Calculated properties

We ran r²SCAN on CrS (P63/mmc) and found that its highest magnetic moment on any atom is 3.35 μB, its μ_0M is 0.00 T, its magnitude of the spin polarization at the Fermi level is 0.0 % and its ferromagnetic stabilization energy relative to the lowest competing magnetic order is -85 meV per magnetic atom. When CrS (C2/c) is measured, the ordered moment is 3.4 μB (for Cr, 77 K). When TiMnGe (P-62m, No. 189) is calculated with r²SCAN, the highest magnetic moment on any atom is 3.38 μB, the μ_0M is 0.66 T, the magnitude of the spin polarization at the Fermi level is 21 % and the ferromagnetic stabilization energy relative to the lowest competing magnetic order is 119 meV per magnetic atom. We ran GGA-PBE on Li4NiMoO6 (C2, No. 5) and found that its highest magnetic moment on any atom is 1.52 μB, its μ_0M is 0.22 T and its ferromagnetic stabilization energy relative to the lowest competing magnetic order is -0.1 meV per magnetic atom. We ran r²SCAN+U on V2OF5 (C2, No. 5) and found that its highest magnetic moment on any atom is 1.54 μB, its μ_0M is 0.26 T and its ferromagnetic stabilization energy relative to the lowest competing magnetic order is 2 meV per magnetic atom.